Simulation summary

1. hydroxylated m-HfO2(-111) (2.3 terminal OH and 2.3 μ-OH per nm²), band of the skeletal bend at S bonded to C and three O (mixed with the bend of OH bonded to two Hf; the higher in wavenumber of 2 such; 4 modes per cell) at the reacting site after the step OH* + MeSO3H → O3SMe* + H2O, A_cell = 1.3 nm²: r2SCAN+rVV10 (remark: such values missed their lab check in r2SCAN+rVV10; the product may have lower forms) intensity-weighted band center in the harmonic approximation 532 cm⁻¹, harmonic vibrational frequency upon H-to-D isotopic substitution 511 cm⁻¹
2. substitutional Cl on the O site in amorphous Ga-Zn-O (Ga:Zn = 5:1), in place of an O atom that was bonded to Ga at 1.81 and 1.92 Å and Zn at 2.02 Å, Fermi level at the bottom of the conduction band, with 1/2 Cl2 and 1/2 O2 as references: r²SCAN (remark: a learned potential made the glass; not checked against measurements; one site in one model) formation energy at charge +1 2.44 eV